monoclinic Li₂Ni₃(P₂O₇)₂ (P2₁/c, monoclinic) | r2SCAN+U | 44 component of the elastic stiffness tensor in Voigt notation: 61.0 GPa | 55 component of the elastic stiffness tensor in Voigt notation: 47.2 GPa | 66 component of the elastic stiffness tensor in Voigt notation: 59.1 GPa | 15 component of the elastic stiffness tensor in Voigt notation: -6.5 GPa | 25 component of the elastic stiffness tensor in Voigt notation: -10.5 GPa | 35 component of the elastic stiffness tensor in Voigt notation: 24.1 GPa
orthorhombic La₃IrPd₂ (Cmmm, orthorhombic) | r²SCAN | computed E_gap: 0.00 eV